Computed values

| Compound | System | Method | Remark | Initial-state Ga 1s core-level binding energy shift relative to the Ga average in the defect-free film [eV] | Initial-state gallium 1s core-electron binding energy minus that of the same atom without the defect [eV] |
|---|---|---|---|---|---|
| amorphous InGaZnO4 (cooled at 3 K/ps) | Ga atom (bonded to 4 O; 2.76 Å from the defect) at an O vacancy holding two H (charge 0; as two H on metals; the missing O was bonded to 1 In, 1 Ga and 1 Zn; nearest metals Zn at 2.1 Å, In at 2.1 Å, Zn at 2.7 Å, Ga at 3.0 Å and Ga at 3.1 Å) | r2SCAN meta-GGA | not checked against measurements; a learned potential made the glass; with the core hole its sign may differ | 0.27 | 0.00 |